{"formula": "TaNbTe8", "sg": "P422", "xc": "PET-OMat-S (machine-learned potential)", "remark": "doubtful: the cell and its end members may not have kept one structure", "alloy formation enthalpy from the P4/mcc parent compounds NbTe4 and TaTe4 [meV per atom]": 2.624}